Within GGA-PBEsol, CrFeIr4Ge2 (R-3m, no. 166) is found to have a theoretical density of 15.30 g/cm3, an average nearest-neighbour interatomic distance of 2.512 Å, a cell parameter a of 4.231 Å, a c lattice constant of 21.46 Å and an average Ir-site bond length (first coordination sphere) of 2.714 Å.
Within GGA-PBE, InLiO (P4/mmm) is found to have a theoretical density of 5.528 g/cm3, an average nearest-neighbour interatomic distance of 2.180 Å, a cell parameter a of 3.028 Å, a c lattice constant of 4.513 Å and an average distance from the Li site to its 2 nearest neighbors of 2.141 Å.
Within r²SCAN, TaNS (C2/m, no. 12) is found to have a theoretical density of 6.436 g/cm3, an average nearest-neighbour interatomic distance of 2.062 Å, a cell parameter a of 12.82 Å, a lattice parameter b of 3.861 Å, a c lattice constant of 9.486 Å and a cell angle beta (conventional cell) of 93.85 °.
Within GGA-PBE, PdCo (R-3m, no. 166) is found to have a theoretical density of 10.28 g/cm3, an average nearest-neighbour interatomic distance of 2.647 Å, a cell parameter a of 2.680 Å, a c lattice constant of 12.89 Å and an average distance from the Pd site to its 12 nearest neighbors of 2.664 Å.
Be12Zr (I4/mmm, no. 139) was studied in GGA-PBE, where its theoretical density equals 2.795 g/cm3, its average nearest-neighbour interatomic distance equals 2.188 Å, its cell parameter a equals 7.513 Å, its c lattice constant equals 4.197 Å and its average distance from the Zr site to its 20 nearest neighbors equals 2.753 Å.
SnZnSeTe (P3m1, no. 156) was studied in GGA-PBEsol, where its theoretical density equals 5.039 g/cm3, its average nearest-neighbour interatomic distance equals 2.617 Å, its cell parameter a equals 4.240 Å, its c lattice constant equals 8.269 Å and its average distance from the Sn site to its 4 nearest neighbors equals 2.987 Å.
Within GGA-PBE, SrPbTi2O6 (P4/mmm) is found to have a theoretical density of 6.530 g/cm3, an average nearest-neighbour interatomic distance of 2.136 Å, a cell parameter a of 3.954 Å, a c lattice constant of 7.915 Å and an average distance from the Ti site to its 6 nearest neighbors of 1.978 Å.
TiSiO4 (Cmmm, no. 65) was studied in r²SCAN, where its theoretical density equals 4.249 g/cm3, its average nearest-neighbour interatomic distance equals 1.822 Å, its cell parameter a equals 6.223 Å, its lattice parameter b equals 6.292 Å, its c lattice constant equals 2.794 Å and its average distance from the Ti site to its 6 nearest neighbors equals 1.943 Å.
ZrVSi2 (Pmmm, no. 47) was studied in GGA-PBEsol, where its theoretical density equals 5.465 g/cm3, its average nearest-neighbour interatomic distance equals 2.637 Å, its cell parameter a equals 3.586 Å, its lattice parameter b equals 3.868 Å, its c lattice constant equals 4.344 Å and its average distance from the V site to its 12 nearest neighbors equals 2.787 Å.
Within GGA-PBE, Sn5ZnSe6 (R3, no. 146) is found to have a theoretical density of 4.748 g/cm3, an average nearest-neighbour interatomic distance of 2.707 Å, a cell parameter a of 8.607 Å, a c lattice constant of 18.53 Å and an average distance from the Sn site to its 4 nearest neighbors of 2.936 Å.
Ta3Ga (Pm-3n, no. 223) was studied in r²SCAN, where its theoretical density equals 14.75 g/cm3, its average nearest-neighbour interatomic distance equals 2.659 Å, its cell parameter a equals 5.167 Å and its average distance from the Ta site to its 14 nearest neighbors equals 3.002 Å.
Zn3SeTe2 (C222, no. 21) was studied in GGA-PBEsol, where its theoretical density equals 5.676 g/cm3, its average nearest-neighbour interatomic distance equals 2.518 Å, its cell parameter a equals 5.921 Å, its lattice parameter b equals 17.73 Å and its c lattice constant equals 5.912 Å.
Within GGA-PBE, BaPbRu2O6 (P4/mmm, no. 123) is found to have a theoretical density of 8.215 g/cm3, an average nearest-neighbour interatomic distance of 2.169 Å, a cell parameter a of 4.020 Å, a c lattice constant of 8.039 Å and an average distance from the Pb site to its 12 nearest neighbors of 2.815 Å.
Within GGA-PBEsol, NbOS (Cmmm, no. 65) is found to have a theoretical density of 5.150 g/cm3, an average nearest-neighbour interatomic distance of 2.170 Å, a cell parameter a of 6.706 Å, a lattice parameter b of 8.549 Å, a c lattice constant of 3.171 Å and an average distance from the S site to its 3 nearest neighbors of 2.429 Å.
Cr2OTeCl2 (Pmm2) was studied in rev-vdW-DF2, where its theoretical density equals 3.945 g/cm3, its average nearest-neighbour interatomic distance equals 2.241 Å, its cell parameter a equals 3.158 Å, its lattice parameter b equals 5.619 Å, its c lattice constant equals 7.555 Å and its average distance from the Cl site to its 2 nearest neighbors equals 2.343 Å.
In experiments on RhAl (Pm-3m), the density is 8.1 g/cm³ (X-ray) and a = 2.986 Å (CsCl type). B2 RhAl was studied in GGA-PBE, where its theoretical density equals 7.978 g/cm3, its average nearest-neighbour interatomic distance equals 2.599 Å, its cell parameter a equals 3.001 Å and its average distance from the Al site to its 8 nearest neighbors equals 2.599 Å.